Computed values

Q: What does BLYP give for the (100) surface of MgCd2SSe2 in Immm (7.8 Å film) (remark: doubtful: it includes the strain energy of another functional's geometry)?
A: The surface energy σ is 0.3 J/m^2.

Q: What does r2SCAN+rVV10 give for the (110) Hf3Au5 surface in P4/mmm, tetragonal (9.9 Å film)?
A: The E_vac − EF is 4.5 eV.

Q: What does vdW-DF give for a neutral interstitial hydrogen atom in tetragonal PdO in P42/mmc, tetragonal (32-atom cell, O-rich) (remark: doubtful: it includes the strain energy of another functional's geometry)?
A: The formation energy is 0.6 eV.

Task: estimate the HSE result for a substitutional gold impurity at the zinc site in ZrZnInAl in Pmmm, orthorhombic (1 in 8).
Answer: substitutional energy -0.5 eV

Task: estimate the HSE result for a neutral Co vacancy in TaCoSi in Pnma (24-atom cell, from the pure elements) (remark: doubtful: it includes the strain energy of another functional's geometry).
Answer: formation energy 2.1 eV

Q: What does GGA-PBEsol give for CoPt3Ni3 in Cm?
A: The electronic density of states near the Fermi level (within about 0.4 eV) is 1.307 states/eV per atom, the spin polarization near the Fermi level is -54.95 % and the largest atomic spin magnetic moment is 1.902 μB.

Task: estimate the HSE result for In2Ga5P3Sb4 in R3m.
Answer: formation energy from the elements -0.3 eV/atom

Q: What does HSE give for the (11-20) In4PAsSb2 surface in P3m1, trigonal (8.8 Å film)?
A: The IP is 5.2 eV.

Q: What does r²SCAN give for In substituting for Hg in Mg3HgTe4 in P-43m (1 in 4) (remark: doubtful)?
A: The net spin magnetization integrated over the cell is 0.482 μB and the largest atomic spin magnetic moment is 0.109 μB.

Task: estimate the PET-OMAD-S (machine-learned potential) result for ZnSiAsP in I212121.
Answer: isotropic shear modulus μ (Hill approximation) 47.08 GPa, Young's modulus E in the Hill approximation 117.9 GPa, ΔH_mix relative to ZnSiP2 (I-42d) and ZnSiAs2 (I-42d) 8.127 meV atom⁻¹, Poisson's ratio (Voigt–Reuss–Hill average) 0.252, longitudinal sound speed in the polycrystalline material 5.858 km/s and isotropic aggregate VS 3.372 km/s

Task: estimate the GGA-PBEsol result for a substitutional strontium impurity at the lanthanum site in La2C2N4O in C2/c, monoclinic (1 in 8).
Answer: substitutional energy 2.9 eV

Q: What does GGA-PBEsol give for a substitutional zirconium impurity at the yttrium site (next to 3 Bi, 2 Ga and 10 Y) in Y10Ga3Bi3 in P-62m, hexagonal (1 in 20)?
A: The substitutional energy is 0.8 eV.

Task: estimate the r²SCAN result for YAg2Al2 in P4/nmm, tetragonal.
Answer: lattice parameter a 4.267 Å, c-axis lattice parameter 10.85 Å, density 6.028 g/cm³, mean nearest-neighbour distance 2.680 Å and minimum nearest-neighbour distance 2.483 Å

Q: What does GGA-PBEsol give for a substitutional manganese impurity at the titanium site in ScTiIr in P31m, trigonal (1 in 9)?
A: The electronic density of states near the Fermi level (within about 0.4 eV) is 1.040 states/eV per atom, the spin polarization near the Fermi level is -3.28 %, the net spin magnetization integrated over the cell is 1.628 μB and the largest atomic spin magnetic moment is 2.741 μB.

Q: What does SCAN+rVV10 give for GdY3Sc4O12 in Pm (remark: doubtful: it includes the strain energy of another functional's geometry)?
A: The formation energy from the elements is -4.0 eV/atom.

Task: estimate the r²SCAN result for a substitutional nickel impurity at the aluminum site in YPd5Al2 in Fmmm, orthorhombic (1 in 8) (remark: doubtful: a label or description may not fit the structure that was computed).
Answer: lattice parameter a 5.783 Å and unit-cell edge length b 5.782 Å

Task: estimate the r²SCAN result for Sr in Im-3m, cubic.
Answer: lattice parameter a 4.816 Å
Experimentally, Sr (Im-3m) has a = 4.85 Å (γ, cI2).

Q: What does SevenNet-l3i5 (machine-learned potential) give for Cs3KSc2In2O8 in C2/m?
A: The formation energy from the elements is -2.0 eV/atom.

Task: estimate the HISS result for the (11-20) Pt2NiAg surface in R-3m, rhombohedral (4.1 Å film) (remark: doubtful: the run may have ended in a false, metastable or unconverged electronic or spin state).
Answer: E_vac − EF 4.6 eV

Task: estimate the PET-OMat-S+D3(BJ) (machine-learned potential) result for the (100) BaAg2SnS2Se2 surface in C2, monoclinic (4.1 Å film).
Answer: surface energy σ 0.4 J/m^2

Task: estimate the PBEsol+DMFT result for RbTiSe2 in C2/c.
Answer: maximum dynamically screened moment of a d shell in the paramagnetic state 0.707 μB, largest unscreened (instantaneous) d-shell local moment 1.577 μB and m*/m_band 2.237

Q: What does GGA-PBEsol give for a neutral carbon-site vacancy (site 2 of 2) in ordered Ta0.5Nb0.5C in R3m, rhombohedral (28-atom cell)?
A: The electronic density of states near the Fermi level (within about 0.4 eV) is 0.272 states/eV per atom.

Task: estimate the MACE-MPA-0 (machine-learned potential) result for the (10-11) PdPt2Sb2 surface in R-3m, rhombohedral (10.3 Å film).
Answer: surface energy σ 0.8 J/m^2

Q: What does DFT-LDA give for the (001) Fe2Ni5 surface in C2/c, monoclinic (12.7 Å film)?
A: The E_vac − EF is 4.4 eV.